We ran r2SCAN on a S-for-I substitution (S_{I}) in monoclinic H₆AlO₄I (C2/c) (on 1 of 4 sublattice sites) and found that its net spin moment of the cell is 1 μB and its largest spin moment on one atom is 0.587 μB.

When As substituting for S in MgCdSTe (I212121) (1 in 8) is calculated with PBEsol+D3(BJ), the net spin moment of the cell is 1 μB and the largest spin moment on one atom is 0.489 μB.

We ran PBEsol on N substituting for O (3-fold site) in La2PbSnO6 (R3) (1 in 24) and found that its net spin moment of the cell is 1 μB and its largest spin moment on one atom is 0.255 μB.

When a Ni-for-Ga substitution (Ni_{Ga}) in tetragonal Ga₂Se₂Te (I4₁md) (on 1 of 16 sublattice sites) is calculated with HISS, the net spin moment of the cell is 1 μB and the largest spin moment on one atom is 1.497 μB.

When a neutral Mg vacancy defect (Vac_{Mg}) in orthorhombic MgZn₃STe₃ (Amm2) (32-site supercell) is calculated with PBEsol (remark: doubtful: the moment doesn't fit the electron count, so bands are partly filled on this k-mesh), the net spin moment of the cell is 0.636 μB and the largest spin moment on one atom is 0.082 μB.

We ran PBEsol on a neutral Ni vacancy defect (Vac_{Ni}) in rhombohedral NiHgF₆ (R3̄) (32-site supercell) and found that its net spin moment of the cell is 2.011 μB and its largest spin moment on one atom is 0.152 μB.

We ran r2SCAN+D3(BJ) on a neutral Cs vacancy defect (Vac_{Cs}) in tetragonal Cs₂RhF₄Cl₂ (I4/mmm) (36-site supercell) and found that its net spin moment of the cell is 5 μB and its largest spin moment on one atom is 0.757 μB.

When a Pb-for-Cr substitution (Pb_{Cr}) in monoclinic Ca₂CrTaO₆ (C2/m) (on 1 of 4 sublattice sites) is calculated with r2SCAN (remark: not the ground state; doubtful: the moment doesn't fit the electron count, so bands are partly filled on this k-mesh), the net spin moment of the cell is 9.111 μB and the largest spin moment on one atom is 2.540 μB.

When a Sn-for-S substitution (Sn_{S}) (site 1 of 2) in 4H-zinc sulfide (on 1 of 16 sublattice sites) is calculated with LDA, the net spin moment of the cell is 0.085 μB and the largest spin moment on one atom is 0.035 μB.

When a neutral Cr-on-Sr antisite in SrCrF4 (I4/mcm) (24-atom cell) is calculated with LAK, the net spin moment of the cell is 20 μB and the largest spin moment on one atom is 3.778 μB.

When Cd substituting for In in InGa5S6 (P3m1) (1 in 4) is calculated with r2SCAN+D3(BJ), the net spin moment of the cell is 1 μB and the largest spin moment on one atom is 0.078 μB.

When a Fe-for-In substitution (Fe_{In}) (site 1 of 3) in triclinic In₃BAs₂Sb₂ (P1) (on 1 of 12 sublattice sites) is calculated with r2SCAN (remark: doubtful: the moment doesn't fit the electron count, so bands are partly filled on this k-mesh), the net spin moment of the cell is 3.778 μB and the largest spin moment on one atom is 3.271 μB.

When a Nb-for-Ti substitution (Nb_{Ti}) in trigonal TiSnS₂Se₂ (P3̄m1) (on 1 of 4 sublattice sites) is calculated with rVV10 (remark: doubtful: the moment doesn't fit the electron count, so bands are partly filled on this k-mesh), the net spin moment of the cell is 0.841 μB and the largest spin moment on one atom is 0.360 μB.

We ran LDA on a neutral As vacancy defect (Vac_{As}) (site 5 of 7) in monoclinic In₃Al₄As₇ (Cm) (42-site supercell) (remark: doubtful: the moment doesn't fit the electron count, so bands are partly filled on this k-mesh) and found that its net spin moment of the cell is 0.501 μB and its largest spin moment on one atom is 0.110 μB.

When a Ni-for-Zn substitution (Ni_{Zn}) in orthorhombic CsYZnTe₃ (Cmcm) (on 1 of 6 sublattice sites) is calculated with LDA, the net spin moment of the cell is 1.992 μB and the largest spin moment on one atom is 1.033 μB.

We ran r2SCAN on V substituting for Ge in HfGeO4 (I41/a) (1 in 4) and found that its net spin moment of the cell is 1 μB and its largest spin moment on one atom is 0.800 μB.

We ran PBEsol on a neutral P vacancy in BaCuPS4 (I-4) (28-atom cell) and found that its net spin moment of the cell is 0.988 μB and its largest spin moment on one atom is 0.152 μB.

When a neutral Ga self-interstitial (Gaᵢ) in trigonal Ga₅Al₃P₃As₅ (P3m1) (48-site supercell) is calculated with r2SCAN (remark: doubtful), the net spin moment of the cell is 0.370 μB and the largest spin moment on one atom is 0.029 μB.

When a neutral Cu interstitial (Cuᵢ) in cubic Ba₂TiSnO₆ (Fm3̄m) (30-site supercell) is calculated with vdW-DF-cx (remark: doubtful: the moment doesn't fit the electron count, so bands are partly filled on this k-mesh), the net spin moment of the cell is 0.755 μB and the largest spin moment on one atom is 0.217 μB.

When a neutral K vacancy defect (Vac_{K}) (10-fold site) in tetragonal K₃OBr (P4/mbm) (30-site supercell) is calculated with r2SCAN+D4, the net spin moment of the cell is 1 μB and the largest spin moment on one atom is 0.295 μB.

We ran r2SCAN on a Zn-for-Co substitution (Zn_{Co}) in rhombohedral Mg₂CrCo₃S₈ (R3̄m) (on 1 of 6 sublattice sites) (remark: not the ground state; doubtful: the moment doesn't fit the electron count, so bands are partly filled on this k-mesh) and found that its net spin moment of the cell is 5.222 μB and its largest spin moment on one atom is 2.787 μB.

When Zn substituting for Ga (4-fold site) in Ga4AlN3P2 (C2) (1 in 12) is calculated with PBEsol (remark: doubtful: the moment doesn't fit the electron count, so bands are partly filled on this k-mesh), the net spin moment of the cell is 0.783 μB and the largest spin moment on one atom is 0.162 μB.

When a neutral Cl vacancy defect (Vac_{Cl}) (site 3 of 3) in monoclinic TlZnCl₃ (Cc) (30-site supercell) is calculated with BEEF-vdW, the net spin moment of the cell is 0.999 μB and the largest spin moment on one atom is 0.149 μB.

When a Mg-for-Mo substitution (Mg_{Mo}) (site 1 of 2) in beta′-molybdenum trioxide (P2₁/c) (on 1 of 8 sublattice sites) is calculated with r2SCAN+rVV10, the net spin moment of the cell is 4 μB and the largest spin moment on one atom is 1.469 μB.

We ran mBEEF on a Ce-for-La substitution (Ce_{La}) (19-fold site) in monoclinic La₂Ti₂SiO₉ (C2/m) (on 1 of 4 sublattice sites) (remark: doubtful: the moment doesn't fit the electron count, so bands are partly filled on this k-mesh) and found that its net spin moment of the cell is 0.886 μB and its largest spin moment on one atom is 0.833 μB.

We ran PBEsol on a Se-for-O substitution (Se_{O}) (site 1 of 3) in monoclinic MnZn₂O₃ (Cc) (on 1 of 18 sublattice sites) (remark: doubtful: it relaxed to a cell whose proportions differ from the given one's by over 8%) and found that its net spin moment of the cell is 0.074 μB and its largest spin moment on one atom is 3.932 μB.

We ran HSE06 on As substituting for Te in Na3TeH (Pm-3m) (1 in 8) and found that its net spin moment of the cell is 1 μB.

We ran AM05+U on Ge substituting for O (site 2 of 5) in beta-MgMoO4 (C2/m) (1 in 32) and found that its net spin moment of the cell is 2 μB and its largest spin moment on one atom is 0.868 μB.

When a neutral Sr vacancy defect (Vac_{Sr}) in monoclinic SrAgCrSe₃ (P2₁/m) (24-site supercell) is calculated with r2SCAN+rVV10 (remark: doubtful: the moment doesn't fit the electron count, so bands are partly filled on this k-mesh), the net spin moment of the cell is 10.9 μB and the largest spin moment on one atom is 3.099 μB.

When a Cd-for-Ti substitution (Cd_{Ti}) in karrooite (magnesium dititanate) (on 1 of 12 sublattice sites) is calculated with r2SCAN+rVV10, the net spin moment of the cell is 2 μB and the largest spin moment on one atom is 0.560 μB.

When a neutral Mg vacancy defect (Vac_{Mg}) (site 1 of 2) in rhombohedral Mg₅ZnO₆ (R32) (48-site supercell) is calculated with r2SCAN (remark: doubtful), the net spin moment of the cell is 0.000 μB.

We ran r2SCAN on a neutral Sc self-interstitial (Scᵢ) in monoclinic ScSnF₅ (C2/c) (28-site supercell) and found that its net spin moment of the cell is 1 μB and its largest spin moment on one atom is 0.243 μB.